Computed values

compound  space group  case  theory  remark  highest phonon wavenumber at q = 0 (without LO–TO splitting) [1/cm]
tetragonal LaPdBi2  P4/nmm, no. 129  -  N12  without LO-TO splitting  135
trigonal Ti6Ga2N  P-3m1, no. 164  -  PET-OMat-S (machine-learned potential)  without LO-TO splitting  566
BaMgAg2V2O8  P-3  +1.5% uniaxial strain along [1-100]  r²SCAN  without LO-TO splitting  878
Rb4SSe  P4/mmm  -0.5% biaxial strain in the (001) plane  HSE06  without LO-TO splitting  158
cubic NbPt3  Pm-3m, no. 221  -  PET-OMAD-S (machine-learned potential)  without LO-TO splitting  163
rhombohedral V2O3  -  -  r²SCAN  without LO-TO splitting  570
Na4RaP2  R-3m  -2% uniaxial strain along [1-100]  r²SCAN  without LO-TO splitting  255
tetragonal Sc2RuIn  P4/mmm, no. 123  at 6 GPa  PET-OMAD-S (machine-learned potential)  without LO-TO splitting  311
tetragonal RbKMgH4  I4mm, no. 107  at 5 GPa  PBEsol+D4  without LO-TO splitting  1393
chalcopyrite AgInS2  -  under +4.5% shear between [100] and [001]  B3LYP  without LO-TO splitting  316
cubic ZrIrBi  F-43m, no. 216  -  r²SCAN  without LO-TO splitting  182
CdHgSe2  R3m  -  r²SCAN  without LO-TO splitting  186